Calculated properties

## gas-phase reaction Al(iPr-amd)3 + H2O → Al(OH)(iPr-amd)2 + HiPr-amd, iPr-amd: N,N'-diisopropylacetamidinato
ωB97M(2)//PBE0-D3(BJ) results
remark: not checked against measurements
heat of reaction at 298 K (ΔH, negative if exothermic): -2.3 kJ mol⁻¹

## the gas-phase reaction Sb(NMe2)3 + NH3 → Sb(NH2)(NMe2)2 + HNMe2
ωB97M-V//PBE0-D3(BJ) results
remark: not checked against measurements
heat of reaction at 298 K (ΔH, negative if exothermic): 6.5 kJ mol⁻¹
reaction free energy at 298 K and 1 bar: -2 kJ mol⁻¹
reaction free energy at 500 K and 1 bar: -8 kJ mol⁻¹
reaction free energy at 700 K and 1 bar: -15 kJ mol⁻¹

## gas-phase reaction Al(CH3CH(CH2)CH3)I2 → AlHI2 + CH3C(CH2)CH3
RPBE//PBE0-D3(BJ) results
remark: the same calculation in ωB97M-V missed its lab check
ΔH_rxn at 298 K: 77.4 kJ mol⁻¹

## reaction B(CH3)3(g) + SiH4(g) → CH3B(CH3)SiH3(g) + CH4(g)
PW6B95-D3(BJ)//ωB97X-D3(BJ) results
remark: not checked against measurements
heat of reaction ΔH at 298 K: 23.7 kJ mol⁻¹